{"compound": "monoclinic Hf0.5Zr0.5O2 (P21/c) alloyed with La and V at 9.38% and 9.38% of the metal sites, respectively", "system": "stress-free, one quasi-random Hf13Zr13La3V3O64 cell", "method": "LDA", "mean static permittivity (at fixed strain)": 24.4, "lowest principal static permittivity (at fixed strain)": 20.0, "middle principal static permittivity (at fixed strain)": 25.8, "highest principal static permittivity (at fixed strain)": 27.5}
{"compound": "perovskite (BaTiO3)_8 containing 1 substitutional C at Ti positions", "system": "stress-free, space group R3m, pseudocubic axes a ≤ b ≤ c, single domain at 0 K and fixed strain", "method": "LDA", "remark": "the same calculation in r2SCAN+rVV10 missed its lab check; functionals give different forms of the perovskite cell; the cell is polar, so this may be a frozen ferroelectric's response", "mean static permittivity": 66.7, "static permittivity along a": 66.7, "static permittivity along b": 66.7, "static permittivity along c": 66.7}